First-principles data

Q: What does r2SCAN give for a random alloy of LuNb0.35Ta0.65O4 (space group C2/c)?
A: The E_form is -3.49 eV per atom.

Q: What does r2SCAN give for a random alloy of Sc0.5Mg0.5S (space group Fm-3m)?
A: The E_form is -1.84 eV per atom.

Task: estimate the r2SCAN result for a statistically disordered mixed crystal of ScGa₀.₅Ge₀.₅ (space group Cmcm).
Answer: E_form -0.81 eV per atom

Q: What does r2SCAN give for Ca5Bi3O12 (space group P-62m)?
A: The E_form is -2.19 eV per atom.

Q: What does r2SCAN give for a statistically disordered mixed crystal of In₂.₁₆₇Sc₃.₈₃₃WO₁₂ (space group R3̄)?
A: The E_form is -2.96 eV per atom.

Task: estimate the r²SCAN+rVV10 result for a random alloy of As2S2.25Se0.75 (space group P21/c).
Answer: E_form -0.16 eV per atom

Task: estimate the r²SCAN+rVV10 result for monoclinic C₅H₄N₂O₇U (space group P2₁/c).
Answer: E_form -1.14 eV per atom

Task: estimate the r2SCAN result for orthorhombic Rh₃Te₂ (space group Cmcm).
Answer: E_form -0.28 eV per atom